First-principles data

We ran PBE on ordered In0.625Ga0.125Al0.25P0.75As0.25 [No. 8] and found that its V/N is 24.9 Å3/atom.